Computed values

formula  space group  system  method  remark  result
CrFeCo4Al2  R-3m  Cd substituting for Al, 25% Cd  PBEsol  doubtful  electronic density of states near the Fermi level (within about 0.4 eV) 0.786 states/eV per atom; near-EF spin polarization 49.49 %; total magnetic moment per cell 15.19 μB; maximum site-projected spin moment 2.683 μB
MgS₄ScTi  No. 74  Hf_Ti center, 1 in 4  MS-PBEl  -  electronic density of states near the Fermi level (within about 0.4 eV) 0.194 states/eV per atom; near-EF spin polarization 75.05 %; total magnetic moment per cell 3.992 μB; maximum site-projected spin moment 1.042 μB
AlIn₃La₂  No. 69  -  BEEF-vdW  -  electronic density of states near the Fermi level (within about 0.4 eV) 0.641 states/eV per atom
Cs₂I₆NaV  No. 164  Csᵢ⁰ center, 30-atom cell  r2SCAN+D3(BJ)-ATM  doubtful: the cells may be in different spin or electronic states, so their differences needn't come from the stated change  electronic density of states near the Fermi level (within about 0.4 eV) 0.178 states/eV per atom
Ir₃Ru  No. 221  Fe_Ir center, 1 in 24  r²SCAN  -  electronic density of states near the Fermi level (within about 0.4 eV) 0.854 states/eV per atom; near-EF spin polarization -0.90 %; maximum site-projected spin moment 3.158 μB
Bi2Te3-type indium(III) telluride  -  P_In center, 1 in 14  r²SCAN  -  electronic density of states near the Fermi level (within about 0.4 eV) 0.131 states/eV per atom
Sc2HfP2  P4/mbm  Se substituting for P, 1 in 16  r²SCAN  -  electronic density of states near the Fermi level (within about 0.4 eV) 0.646 states/eV per atom
Hf3Sn2Se5Te5  P1  neutral Se interstitial, 30-atom cell  rev-vdW-DF2  -  electronic density of states near the Fermi level (within about 0.4 eV) 0.285 states/eV per atom